DFT results

compound, space group, system, theory, ΔE_ads of undissociated H2 at the RPBE level [eV]
TaNb4S4, I4/m, (110) surface, RPBE, -0.14
NiAs-type cobalt monoantimonide(10-11), -, -, RPBE, -0.06
NiPt3Zn4, I4/mmm, (101) surface, RPBE, -0.15
Co4Ge3As(011), Pm, -, RPBE, -0.12
Pd6AsS(001), Pmc21, -, RPBE, -0.19
ScHf6TaGe16(130), C2, -, RPBE, -0.31